Compound, Symmetry, System, Method, Remark, Result, measured
Al₅CuRh₄ (101), "P4/mmm, tetragonal", t_film = 11.6 Å, HISS, doubtful: it includes the strain energy of another functional's geometry, E_surf 2.7 J/m^2, -
AuBaSiZn₂ (100), "I4mm, tetragonal", t_film = 4.4 Å, LDA, doubtful, D(E) averaged from about 0.2 eV below to about 0.2 eV above EF 0.363 states/eV per atom, -
Co₇CuTa₃Ti, "P3m1, trigonal", -, r²SCAN+rVV10, doubtful, D(E) averaged from about 0.4 eV below to about 0.4 eV above EF 1.046 states/eV per atom; spin polarization near the Fermi level -8.06 %; largest atomic spin magnetic moment 1.613 μB, -
Hf3TaS2Te5Se, Pm, -, rVV10, -, D(E) averaged from about 0.4 eV below to about 0.4 eV above EF 0.409 states/eV per atom, -
keatite (O₂Si), "P4₃2₁2, tetragonal", "Ga_Si (site 1 of 2), 1 in every 12 substituted", HSEsol, -, calculated max. energy gap near EF 6.424 eV; total spin magnetic moment of the cell 1 μB; largest atomic spin magnetic moment 0.161 μB, "undoped O2Si (quartz, P3121): band gap 9.0 eV (approximate)"
Co₃FeNi₂ (110), "C2/m, monoclinic", t_film = 9.6 Å, HSE06, -, calculated bandgap 0.0 eV, -
BaFeLa₂S₅, "I4/mcm, tetragonal", "V_La[0], 36-atom supercell, referenced to the pure elements", vdW-DF2, doubtful: it includes the strain energy of another functional's geometry, E_form 5.2 eV, -
NbNiRh, "Amm2, orthorhombic", "Ti_Nb (next to 2 Nb, 4 Ni and 6 Rh), doped with 25% titanium", LDA, -, D(E) averaged from about 0.4 eV below to about 0.4 eV above EF 0.689 states/eV per atom, -
CrW₂ (001), "Cmcm, orthorhombic", t_film = 6.5 Å, r²SCAN, -, average nearest-neighbor distance 2.591 angstrom; slab thickness d between the centres of the outermost atoms 4.332 angstrom; shortest interatomic contact 2.538 angstrom, -
AsAu₄Ge₃Sr₂, "P4̄m2, tetragonal", "V_Ge[0] (4-fold site), 30-atom supercell, referenced to the pure elements", r²SCAN+SOC, -, E_form 0.0 eV, -
HfW2, P63/mmc, "Re substituting for W (6-fold site), 1 in 24", SCAN+rVV10, doubtful: it includes the strain energy of another functional's geometry, substitution energy E_sub -0.7 eV, -
IrRh3Cu3, P63/m, "(0001) surface, 4.3 Å film", vdW-DF3-opt2, -, workfunction 5.4 eV, -
Ni₄PdS₈ (001), "F4̄3m, cubic", t_film = 9.4 Å, r²SCAN+rVV10, -, D(E) averaged from about 0.2 eV below to about 0.2 eV above EF 0.492 states/eV per atom, -
NiPd₂Zn, "Fm3̄m, cubic", -, optB86b-vdW, -, D(E) averaged from about 0.4 eV below to about 0.4 eV above EF 1.237 states/eV per atom; spin polarization near the Fermi level -42.23 %; largest atomic spin magnetic moment 0.459 μB, -
Pd₂Pt₂Sn, "C2/m, monoclinic", -, r²SCAN, -, formation enthalpy -0.3 eV/atom, -
NbV4In, F-43m, "neutral In vacancy, 24-atom cell", HSE06, "doubtful: the average over energy may be far from the value at the Fermi level itself, and can even change the other way", D(E) averaged from about 0.4 eV below to about 0.4 eV above EF 0.758 states/eV per atom, -
FrPbCO3F, P-6m2, -, GGA-PBEsol, without LO-TO splitting, highest Γ-point phonon frequency 1409 1/cm, -
ScTeSe, Cmcm, "P substituting for Te, 12.5% P", GGA-PBEsol, -, D(E) averaged from about 0.4 eV below to about 0.4 eV above EF 0.278 states/eV per atom, -
I₂PdTe, "P2₁/m, monoclinic", -, r²SCAN+D3(BJ), -, calculated bandgap 0.0 eV, -
LuVO4, C2/c, "Sb substituting for V, 1 in 4", PBEsol+U, -, calculated max. energy gap near EF 3.039 eV; calculated E_LUMO − E_HOMO 3.039 eV, undoped LuVO4 (I41/amd): band gap 3.8 eV (single crystal)
Fe₄Pt, "I4/m, tetragonal", -, r²SCAN, -, net magnetic moment μ 2.4 μB/atom, -
NbS₈Sn₃, "P3m1, trigonal", "Br_S (site 3 of 8), 1 in every 24 substituted", rVV10, "doubtful: the cells may differ in a second way, such as a distortion that only some of them made, so their differences needn't come from the stated change", substitution energy E_sub -0.1 eV, -
GeLa₂Ni₄P₃, "Cmm2, orthorhombic", "Sb_P (site 3 of 3), 1 in every 9 substituted", r²SCAN+SOC, -, D(E) averaged from about 0.4 eV below to about 0.4 eV above EF 0.464 states/eV per atom, -
La3RhAg2In3, P31m, "neutral In-on-Ag antisite, 27-atom cell, from the pure elements", HSE06, doubtful: it includes the strain energy of another functional's geometry, E_form -0.6 eV, -
Cl₆IRb, "R3̄m, rhombohedral", -, SCAN, -, hole effective mass mh* harmonically averaged over directions 0.657 m₀, -
CaMgSb (100), "I4/mmm, tetragonal", t_film = 8.8 Å, LDA, -, D(E) averaged from about 0.2 eV below to about 0.2 eV above EF 0.399 states/eV per atom, -
A15 AuZr₃, -, "Pd_Au, 1 in every 8 substituted", GGA-PBEsol, -, D(E) averaged from about 0.4 eV below to about 0.4 eV above EF 1.054 states/eV per atom, -
HfS₆TiZr, "P3m1, trigonal", "Se_S (site 6 of 6), 1 in every 24 substituted", r²SCAN+D3(BJ), -, unit cell dimension a 3.587 angstrom; c 17.42 angstrom; average distance from the dopant site to its 3 nearest neighbors 2.583 angstrom; atomic volume change ΔΩ/Ω0 0.511 %, -
F₂H₄K₃Sc, "P1̄, triclinic", -, GGA-PBEsol, -, formation enthalpy -1.3 eV/atom, -
Ga8P3As3Sb2, Amm2, "neutral Ga vacancy (next to 4 P), 32-atom cell, from the pure elements", PET-OMAD-S+D3(BJ) (machine-learned potential), -, E_form 3.6 eV, -
RuRhNi2Al4, P4/mmm, "Co substituting for Ru, 1 in 4", r²SCAN, -, D(E) averaged from about 0.4 eV below to about 0.4 eV above EF 0.393 states/eV per atom; spin polarization near the Fermi level 2.93 %; largest atomic spin magnetic moment 1.323 μB, -
CuGaMg₂S₄, "I4̄2m, tetragonal", "P_S, 1 in every 16 substituted", r²SCAN, -, total spin magnetic moment of the cell 1 μB; largest atomic spin magnetic moment 0.276 μB, -